Calculated properties

Crystal, System, Functional, Remark, "Enthalpy of activation at 298 K (singlet pathway, from separated reactants) [kJ mol⁻¹]"
gas-phase reaction Hf(MeCp)2(CH3)2 + SiF(OH)(OSiH3)2 → Hf(OSiF(OSiH3)2)(MeCp)2(CH3) + CH4, second reactant: a molecular model of a silanol beside a fluoride; surface modeled: silica, ωB97M-V//ωB97X-D3(BJ), not checked against measurements, 1.1
"protonolysis of SiH(CH3)2(N(CH3)2) by H2 in the gas phase, yielding SiH2(CH3)(N(CH3)2) and CH4", -, CCSD(T)//ωB97X-D3(BJ), the same calculation in ωB97M-V missed its lab check on activation energies, 276.3
the gas-phase protolysis SiF4 + CH3CH(CH3)OH → SiF3OCH(CH3)2 + HF, -, PW6B95-D3(BJ)//ωB97X-D3(BJ), the same calculation in ωB97M-V missed its lab check on activation energies, 66.4
gas-phase addition MoO2Br2 + SiH3N(CH3)2 → MoO(N(CH3)2)(SiH3O)Br2, -, ωB97M-V//ωB97X-D3(BJ), not checked against measurements, 15.8